{"formula": "Rb2SnTeO6", "sg": "P-31c", "case": "temperature: 300", "xc": "Boltzmann equation in r²SCAN+rVV10", "Tr(κL)/3 at room temperature from DFT (r2SCAN) and the Boltzmann transport equation [W/(m·K)]": 2.95}